DFT results

[r²SCAN] Au4 Ga2 Sr3 [C2/m]: single-crystal elastic constant C11 = 70.3 GPa, single-crystal elastic constant C12 = 42.4 GPa, single-crystal elastic constant C13 = 37.3 GPa, single-crystal elastic constant C22 = 111 GPa, single-crystal elastic constant C23 = 40.3 GPa, single-crystal elastic constant C33 = 85.5 GPa
[r²SCAN] Hf3Zr3ZnSb2 [P-62m]: V_zz at the Sb nucleus = 2.21 ×10²¹ V/m², EFG asymmetry parameter η at the Sb site = 0.00, abs(C_Q) for Sb = 29.0 MHz, highest pure quadrupole resonance frequency of antimony = 8.71 MHz
[r²SCAN] Ga5 Ge3 Sr2 [P-4m2]: λ at the reflectance dip = 540 nm, minimum reflectance of the dip = 58 %
[r2SCAN+rVV10 shifted to the HSE06 gap] Cs3 Po2 Rb1 [P-4m2]: RI (long-wavelength limit) = 1.97, optical dielectric constant = 3.89, refractive index at a wavelength of 589 nm = 2.15, zero-frequency electronic birefringence Δn(0) = 0.001, optical anisotropy Δn (589 nm) = 0.001, E_onset (direct absorption, α = 1/μm) = 2.55 eV
[r2SCAN+SOC] Bi1 Mg1 Rb1 [P4/nmm]: energy separation of the spin-split valence bands = 0.00 meV, k-linear spin-splitting coefficient of the valence band = 0.00 eV Å, CB spin splitting = 0.00 meV, SOC-induced spin-splitting parameter α (conduction band) = 0.00 eV Å
[r²SCAN] Mg4 Sc5 [I4/mmm]: Sc 3d PDOS at E_F (states/eV/Sc atom) = 1.30
[r²SCAN] Y3RhSn2 [Pnma]: Y 4d PDOS at E_F (states/eV/Y atom) = 0.46, Rh 4d PDOS at E_F (states/eV/Rh atom) = 0.28, Sn 5s PDOS at E_F (states/eV/Sn atom) = 0.010, Sn 5p PDOS at E_F (states/eV/Sn atom) = 0.23
[r²SCAN] Bi6 Ca1 O20 V4 [P-1]: r2SCAN-calculated gap in the absence of spin-orbit effects = 3.10 eV
[r²SCAN] F6 Hf1 Tl2 [P-3m1]: average QTAIM charge of Tl = 0.91 e, average QTAIM charge of Hf = 2.89 e, average QTAIM charge of F = -0.78 e
[r2SCAN+rVV10 shifted to the HSE06 gap] Tl2CdSnBr6 [R3]: RI (long-wavelength limit) = 2.21, optical dielectric constant = 4.86, refractive index at a wavelength of 589 nm = 2.36, zero-frequency electronic birefringence Δn(0) = 0.059, optical anisotropy Δn (589 nm) = 0.072, E_onset (direct absorption, α = 1/μm) = 2.95 eV
[r²SCAN] Ga4 Mg5 Zn1 [P4/mmm]: N(E_F) = 0.31 per eV per atom
[r2SCAN shifted to the HSE06 gap] RbLiCu2(SO4)2(OH)·H2O [Cm]: n_b(589 nm) = 1.39, n(589 nm) at 42° from the a axis = 1.65, refractive index at 589 nm at 26° to the c axis = 1.71
[r²SCAN] As1 Si5 Y8 [I-4]: number of electrons in occupied 4p states per As atom = 3.9, centroid of the occupied As 4p PDOS (E_F = 0) = -3.33 eV
[r²SCAN] As1 Ge3 Nb12 [Pmmm]: mean Bader atomic volume of niobium = 16.2 Å³, mean Bader atomic volume of germanium = 19.1 Å³, mean Bader atomic volume of arsenic = 19.8 Å³
[r²SCAN] Al7 La3 Pt4 [C2/m]: CIELAB lightness L* = 81, a* coordinate in CIELAB color space = -1, b* value = 7, CIELAB chroma C* = 7
[r²SCAN] Ag3 F6 I2 Sn1 [C2/m]: mean Bader atomic volume of silver = 19.9 Å³, mean Bader atomic volume of tin = 9.5 Å³, mean Bader atomic volume of iodine = 35.9 Å³, mean Bader atomic volume of fluorine = 15.7 Å³
[r²SCAN] Mo1 Pd4 Pt5 [P4/mmm]: ρ × λ (worst axis) = 19.3 ×10⁻¹⁶ Ω m²
[r2SCAN+SOC] Ag2 S2 Sn1 Te1 [Imm2]: energy separation of the spin-split valence bands = 20 meV, k-linear spin-splitting coefficient of the valence band = 1.1 eV Å, CB spin splitting = 40 meV, SOC-induced spin-splitting parameter α (conduction band) = 1.6 eV Å
[r2SCAN+rVV10] C4H4Br2CuN8O6 [P21/c]: E above hull = 840 meV/atom, cohesive energy per atom = 3.95 eV per atom, volumetric mass density = 2.80 g/cm^3
[r²SCAN] Rh2 Ti3 Zr1 [P4mm]: minimum titanium–rhodium bond distance d_min = 2.65 Å, minimum zirconium–rhodium bond distance d_min = 2.86 Å
[r2SCAN+rVV10] C14H16MnN2O6 [P2_1/c]: valence band edge splitting ΔE_v between spin channels = 2.04 eV, opposite-spin CBM relative to the overall CBM = 0.04 eV
[r2SCAN+rVV10] SrCaCdBi2 [Cmc21]: V_zz at the Sr nucleus = 1.44 ×10²¹ V/m², EFG asymmetry parameter η at the Sr site = 0.27, abs(C_Q) for Sr = 10.6 MHz, highest pure quadrupole resonance frequency of strontium = 1.76 MHz, V_zz at the Ca nucleus = 0.82 ×10²¹ V/m², EFG asymmetry parameter η at the Ca site = 0.24
[r2SCAN+rVV10] CuH3IO6·H2O [P2_12_12_1]: number of electrons in occupied 2p states per O atom = 4.9, mean energy of the filled oxygen 2p states measured from the valence band edge = -4.00 eV
[r2SCAN+rVV10] C16H20CoN14S2 [P-1]: single-crystal elastic constant C11 = 20.8 GPa, single-crystal elastic constant C12 = 12.2 GPa, single-crystal elastic constant C13 = 13.9 GPa, single-crystal elastic constant C22 = 18.7 GPa, single-crystal elastic constant C23 = 16.7 GPa, single-crystal elastic constant C33 = 38.3 GPa
[r2SCAN shifted to the HSE06 gap] Ca2 Hf1 S5 Zn1 [Cmc2_1]: RI (long-wavelength limit) = 2.46, optical dielectric constant = 6.03, refractive index at a wavelength of 589 nm = 2.63, zero-frequency electronic birefringence Δn(0) = 0.090, optical anisotropy Δn (589 nm) = 0.141, E_onset (direct absorption, α = 1/μm) = 2.47 eV
[r2SCAN+rVV10] C14H26CoO6 [P-1]: single-crystal elastic constant C11 = 29.8 GPa, single-crystal elastic constant C12 = 9.5 GPa, single-crystal elastic constant C13 = 8.6 GPa, single-crystal elastic constant C22 = 17.7 GPa, single-crystal elastic constant C23 = 9.9 GPa, single-crystal elastic constant C33 = 16.8 GPa
[r²SCAN] CaTi2O4 [Cmcm]: mean Ti spin moment together with the spin it induces in its surroundings = 0.75 μ_B
[r²SCAN] C3 Cr4 Ga3 Mo2 [C2/c]: largest magnetic moment from the spin density integrated over an atomic sphere = 1.63 μ_B, total energy of the lowest non-AM ordering minus that of the lowest AM ordering = -2.3 meV per magnetic atom
[r2SCAN+rVV10] Ac1 Li1 Se3 Sn1 [P2_1/m]: mean Bader atomic volume of lithium = 3.6 Å³, mean Bader atomic volume of actinium = 26.0 Å³, mean Bader atomic volume of tin = 24.7 Å³, mean Bader atomic volume of selenium = 36.9 Å³
[r²SCAN] Ag1 Cu6 Zn12 [R-3]: average QTAIM charge of Cu = -0.16 e, average QTAIM charge of Ag = -0.39 e, average QTAIM charge of Zn = 0.11 e
[r²SCAN] In5 Ni1 Y1 [P4/mmm]: interband imaginary permittivity ε″ at 3 eV = 16, interband imaginary permittivity ε″ at 5 eV = 6.4
[HSE06] 4H-BaCrO3 [P63/mmc]: calculated minimum vertical gap between the valence and conduction bands = 0.42 eV